First-principles data

Crystal & Symmetry & Method & E$_{form}$ [eV atom⁻¹] & experimental value \\
\hline
Hf3 Nb1 O1 & Pm$\bar{3}$m & DFT (r2SCAN) & -1.11 & - \\
Mg32 Pt16 Sn15 W1 & Fmm2 & DFT (r2SCAN) & -0.55 & - \\
Sc5 Se6 & C2/m & DFT (r2SCAN) & -1.92 & - \\
Cs1 Dy1 Se2 & R$\bar{3}$m & DFT (r2SCAN) & -2.02 & - \\
Ca4Ta6O19 & I23 & hybrid DFT (HSE06) & -3.03 & - \\
Ga4 Se3 Te1 & Cm & r²SCAN+rVV10 & -0.60 & - \\
Bi1 Ga2 Te1 & I4$_{1}$/amd & r²SCAN+rVV10 & -0.04 & - \\
Hg5 S4 Se1 & P3m1 & r²SCAN+rVV10 & -0.20 & - \\
Nb1 O8 Pr2 Sb1 & I$\bar{4}$m2 & DFT (r2SCAN) & -2.84 & - \\
Pb2O3 & P21/c & DFT (r2SCAN) & -1.10 & formation enthalpy -1.019 eV/atom (298 K) \\
Al31 O48 Re1 & R3 & DFT (r2SCAN) & -3.21 & - \\
TbNi9In2 & P4/mbm & DFT (r2SCAN) & -0.22 & - \\